DFT results

Task: estimate the LAK on r2SCAN geometries result for a Ga atom (bonded to 4 O; 3.89 Å from the defect) at an O vacancy holding one H (charge +1; as H on metal; the missing O was bonded to 1 In and 2 Ga; nearest metals Ga at 1.7 Å, In at 2.2 Å, Ga at 2.5 Å, Zn at 3.0 Å and Ga at 3.5 Å) in InGaZnO4 (amorphous, low density, 5.53 g/cm³) (remark: such values missed their lab check; a learned potential made the glass).
Answer: quadrupole interaction constant C_Q of the ⁷¹Ga nucleus -10.4 MHz